Computed values

| formula | functional | remark | thermochemical threshold energy at 0 K [eV] |
|---|---|---|---|
| the gas-phase dissociative electron attachment e⁻ + CI → C⁻ + I | PBE0-D3(BJ)//ωB97X-D3(BJ) | not checked against measurements | 1.46 |
| gas-phase dissociative electron attachment e⁻ + InMe(NH2)2 → InMe(NH2) + NH2⁻ | PBE0-D3(BJ)//ωB97X-D3(BJ) | not checked against measurements | 2.47 |
| gas-phase dissociative electron attachment e⁻ + TeCl(NEtMe) → Te(NEtMe)⁻ + Cl | B2GP-PLYP-D3(BJ)//ωB97X-D3(BJ) | not checked against measurements | 1.10 |
| gas-phase dissociative ionization e⁻ + Mo(CO)5(PMe3) → Mo(CO)4(PMe3)⁺ + CO + 2 e⁻ | PBE0-D3(BJ)//ωB97X-D3(BJ) | not checked against measurements | 9.07 |
| the gas-phase dissociative electron attachment e⁻ + MoO3 → MoO2 + O⁻ | r²SCAN-D4//ωB97X-D3(BJ) | not checked against measurements | 4.59 |
| gas-phase reaction e + CdCl → Cd⁺ + Cl + 2e | PBE0-D3(BJ)//ωB97X-D3(BJ) | not checked against measurements | 10.78 |
| Cl⁻ + GeClI2⁺ ion-pair channel of gas-phase GeCl2I2 under electron impact | r²SCAN-D4//ωB97X-D3(BJ) | not checked against measurements | 7.83 |
| gas-phase dissociative electron attachment e⁻ + Ti(SiH3)(OMe)3 → Ti(SiH3)(OMe)2⁻ + OCH3 | r²SCAN-D4//ωB97X-D3(BJ) | not checked against measurements | 3.58 |